Simulation summary

## Al2InSi3C3N3 (P31m)
RPA@r2SCAN results
energy of mixing from AlSiCN and InSiCN in the P3m1 structure: -12.26 meV/atom